Q: What does HSE06 on r2SCAN geometries give for V-doped SiGe (F-43m, 6.25% of Ge sites substituted, 1.5×10²¹ cm⁻³) (ordered alloy, periodic array of neutral dopants, at the undoped r2SCAN lattice, no spin-orbit coupling) (remark: not checked against measurements; unreliable, as the coarse k-mesh may polarize the carriers falsely; its carriers are neither clearly free nor bound)?
A: The conduction band edge spin splitting (minority minus majority) is -0.070 eV.